{"formula": "MgAgAs-type AuLuSn", "xc": "SevenNet-0 (machine-learned potential)", "formation enthalpy [eV/atom]": -0.8}
{"formula": "triclinic Ba3Mo4O16Sr", "sg": "P1", "case": "-0.75% biaxial strain in the (010) plane", "xc": "r2SCAN", "volume per atom [A^3/atom]": 16}
{"formula": "MoSe3TeW", "case": "2D slab, -0.75% uniaxial strain along a shortest lattice vector", "xc": "rev-vdW-DF2", "remark": "doubtful", "ionization energy [eV]": 5.5}
{"formula": "monoclinic ordered PbS0.75Te0.25", "sg": "Cc", "case": "P1 order with 42% unlike pairs", "xc": "PBE", "volume per atom [A^3/atom]": 29}
{"formula": "trigonal CdCl2", "sg": "P-3m1", "observed": "CdCl2 (C19, R-3m): formation enthalpy = -391.5 kJ/mol (298.15 K)", "xc": "PET-MAD-S 1.6+D3(BJ) (machine-learned potential)", "formation enthalpy [eV/atom]": -1.4}
{"formula": "tetragonal Ba2O6SnZr", "sg": "P4/mmm", "xc": "PBE", "Hill-averaged shear modulus GH [GPa]": 89.81, "Young's modulus (Voigt–Reuss–Hill average) [GPa]": 222.8, "C11 [GPa]": 263.9, "C12 [GPa]": 87.82, "C13 [GPa]": 79.65}
{"formula": "W3MoSe4Te4", "sg": "Cm", "xc": "optB88-vdW", "remark": "doubtful: it includes the strain energy of another functional's geometry", "formation enthalpy [eV/atom]": -0.2}
{"formula": "hexagonal NbSe4W", "sg": "P-6m2", "case": "on the lattice of NbWS4", "xc": "vdW-DF-cx", "electronic density of states near the Fermi level (within about 0.2 eV) [states/eV per atom]": 0.448}